HSEsol gives Sr3Au2Sn3Pb in P1 (Cm order with 67% unlike pairs) (remark: doubtful: it includes the strain energy of another functional's geometry) a configurational energy relative to the ordered Cm structure containing 33% unlike pairs of -9.832 meV/atom.
HSE06 predicts that triclinic Mg<sub>3</sub>HgZn<sub>2</sub>S<sub>6</sub> in P1, triclinic (ordering with P1 symmetry, 47% of pairs unlike) (remark: doubtful: it includes the strain energy of another functional's geometry) has a configurational energy relative to the ordered Cm structure containing 33% unlike pairs of -0.791 meV/atom.
OFR2 predicts that SiSbTe3 in No. 8 (Cm site ordering, fraction of unlike pairs = 63%) (remark: doubtful: it includes the strain energy of another functional's geometry) has a configurational energy relative to the ordered Cm structure containing 33% unlike pairs of -7.528 meV/atom.
HSEsol predicts that monoclinic In<sub>3</sub>NAsSb in Cm, monoclinic (ordering with Cm symmetry, 56% of pairs unlike) (remark: doubtful: it includes the strain energy of another functional's geometry) has a configurational energy relative to the ordered Cm structure containing 33% unlike pairs of -49.83 meV/atom.